First-principles data

Q: What does r2SCAN+rVV10 give for Fe adatom on freestanding 1H-MoS$_2$ (monolayer) with one Mo atom substituted by Re (at the saddle point for penetration through the sheet)?
A: The shortest Fe-S distance is 2.33 angstrom and the deformation energy, E$_{def}$, of the 2D sheet is 3.07 eV.